At the r2SCAN level, neutral titanium on the aluminum site (site 1 of 3) in tetragonal Y2TiPt3Al4 [P-4m2, #115] (supercell size: 30 atoms) shows an electronic density of states near the Fermi level (within about 0.4 eV) of 0.670 states/eV per atom.
At the r2SCAN level, MoCoP [Pnma] shows an electronic density of states near the Fermi level (within about 0.4 eV) of 0.616 states/eV per atom.
At the vdW-DF-C09 level, a neutral Au vacancy in Ca4AuZn [P4/mmm] (24-atom cell, from the pure elements) shows a defect formation energy of 1.97 eV.
At the PET-OMAD-S (machine-learned potential) level, Te substituting for As in K4BeAs2 [R-3m] (1 in 8) shows a substitution energy of -0.68 eV.
According to optB86b-vdW, tetragonal MgBeSi2P4 [I-4, #82] has a reciprocal of the direction-averaged inverse hole effective mass of 0.389 m0.
At the HSE12s level, Te substituting for S (site 2 of 3) in a sheet of HfPt2S3Se3 (1 in 9) shows a CBM depth below vacuum of 4.37 eV.
At the PET-OMat-S (machine-learned potential) level, rhombohedral NiGaSnSiO6 [R3, #146] shows a c44 of 60.51 GPa, a highest Γ-point phonon frequency of the simulation cell of 691.5 1/cm, a Poisson's ratio from the Hill-averaged bulk and shear moduli of 0.303, an isotropic aggregate V_P of 6.440 km s⁻¹, a shear sound speed (polycrystalline) of 3.426 km s⁻¹ and an elastic Debye temperature θ_D of 524.1 K.
According to r2SCAN, the (110) face of tetragonal AgCu5 [P4/mmm, #123] (film 3.7 angstroms in thickness) has a surface energy per unit area of 1.50 J/m².
At the PET-OMAD-S (machine-learned potential) level, the (100) surface of InGa3Al2N6 [C2] (4.8 Å film) shows a surface energy per unit area of 2.07 J/m².
According to r2SCAN+rVV10, the neutral tellurium vacancy (site 1 of 3) in monoclinic Mo2Re2S5Te3 [Pm, #6] (supercell size: 48 atoms) has an average outward movement of the atoms coordinating the defect site of 0.041 Å and a largest host-atom relaxation distance of 0.178 Å.
At the r2SCAN+rVV10 level, orthorhombic SrPd2Al [Pmmn, #59] shows an electronic density of states near the Fermi level (within about 0.2 eV) of 0.315 states/eV per atom.
According to PBEsol, Zn substituting for Mn in Heusler Co2MnGa [Fm-3m] (1 in 8) has a substitution energy of 0.43 eV.
At the OFR2 level, tetragonal Fe5GaP [P4/mmm, #123] shows an electronic density of states near the Fermi level (within about 0.4 eV) of 0.649 states/eV per atom, a spin polarization around the Fermi energy of -62.04 % and a maximum spin magnetic moment on a single atom of 2.355 μ_B.
According to r2SCAN, the (100) face of orthorhombic GaAlAsSb [Pmm2, #25] (film 6.3 angstroms in thickness) has an ionization potential of 4.91 eV.
According to MACE-MPA-0 (machine-learned potential), the (10-10) surface of MnCoGe [P-62m] (5.3 Å film) has a surface energy per unit area of 1.71 J/m².
At the OFR2 level, monoclinic Ba2Hf2ZrO8 [C2/m, #12] shows an atomic volume of 16.1 Å³/atom.
According to mBEEF, a (110) surface slab of La2AuCu (~8 Å thick, indexed on the ordered crystal's axes) has a workfunction of 2.99 eV.
According to HSE06, tetragonal Sc2TiNbGe2 [P-4m2, #115] has an electronic density of states near the Fermi level (within about 0.4 eV) of 0.525 states/eV per atom.
At the PET-OMat-S (machine-learned potential) level, trigonal IrRhPd [P-3m1, #164] shows an atomic volume of 14.6 Å³/atom.
At the PBEsol level, the (11-20) face of trigonal BaFeO6I [P312, #149] (film 5.2 angstroms in thickness) (remark: not the ground state; doubtful) shows an ionization potential of 5.40 eV.
At the r2SCAN level, the (110) face of orthorhombic SrPtO3 [Cmcm, #63] (film 12.2 angstroms in thickness) shows an ionization potential of 4.57 eV.
According to r2SCAN, nitrogen-site carbon (site 2 of 2) in hexagonal Hf4CrN3 [P6_3/mmc, #194] (C doping level: 5.56%) has an electronic density of states near the Fermi level (within about 0.4 eV) of 0.372 states/eV per atom, a spin polarization around the Fermi energy of 24.51 %, a total magnetization of the cell of 16.5 μ_B and a maximum spin magnetic moment on a single atom of 3.025 μ_B.
According to PBEsol, silicon-site cadmium (next to 3 Co and 6 Ti) in hexagonal TiCoSi [P-62m, #189] (1-in-9 replacement) (remark: doubtful: the average over energy may be far from the value at the Fermi level itself, and can even change the other way) has an electronic density of states near the Fermi level (within about 0.4 eV) of 0.747 states/eV per atom.
At the HSE06 level, the (100) face of orthorhombic Y3ZnN [Cmcm, #63] (film 5.3 angstroms in thickness) shows a workfunction of 2.60 eV.